Crystal  Symmetry  Case  Method  Remark  Result
monoclinic InGaZnO4  P2/m  gallium–lithium defect pair (Ga_Zn–Li_Zn), cation-ordered phase, lowest-total-energy configuration at each defect charge  DD-r²SCAN  not checked against measurements  E(0/+) - E_VBM 0.87 eV; dε(+1/0)/dP, referenced to the VBM -25 meV/GPa; shift per unit pressure of the (+1/0) trap depth measured from the conduction band edge, E_C − E_T 48 meV/GPa
low quartz (SiO2)  -  zinc substitutional on silicon, global-minimum configuration found for each charge state  DFT-HSE06  not checked against measurements  acceptor ionization energy (−/0) 2.37 eV
monoclinic WO3  P21/c  fluorine interstitial  DFT-HSE06  a lower state may be missing; a charge may not be stable; the host's gap is unsure; this method missed its lab check  E(+/2+) - E_VBM 1.64 eV; E_CBM - E(+/2+) 1.46 eV
oxygen interstitial defect in a-Ga-Zn-O, Ga/Zn = 5/1  -  at a site where it rests at charge 0 as a peroxide ion, with O bonded to Ga at 1.90 Å, and O bonded to Ga at 1.92 Å, Ga at 2.01 Å  DFT-HSE06  a learned potential made the glass; not checked against measurements, and a related check on crystals missed; one site in one model  E(2−/0) - E_VBM 1.74 eV
monoclinic HfO2  -  oxygen self-interstitial, total magnetization (μB): 0 for q = 0, 1 for q = -1  DD-r²SCAN  one charge is never the lowest (negative U)  acceptor ionization energy (−/0) 3.20 eV; E_CBM - E(−/0) 3.38 eV
AlN  -  arsenic substitutional on nitrogen  r²SCAN with HSE06 band edges  the host's gap may be too narrow  E(+/2+) - E_VBM 0.74 eV; E_CBM - E(+/2+) 4.86 eV; E(0/+) - E_VBM 1.43 eV; donor ionization energy (0/+) 4.17 eV
monoclinic YAl3N4  Cm  antimony substitutional on yttrium, ordered phase of the alloy  DD-RSH-CAM  a charge may not be stable  E(+/2+) - E_VBM 3.12 eV; E_CBM - E(+/2+) 1.15 eV; E(0/+) - E_VBM 3.28 eV; donor ionization energy (0/+) 0.99 eV
substitutional N at the O site in a-InGaZnO with In:Ga:Zn = 1:1:2  -  at an O position whose bonds measured 1.84 and 1.88 Å to Ga and 1.97 Å to Zn before the defect was introduced  DFT-HSE06  a learned potential made the glass; not checked against measurements, and a related check on crystals missed; one site in one model; includes a lasting rearrangement of the glass  E(−/+) - E_VBM 2.03 eV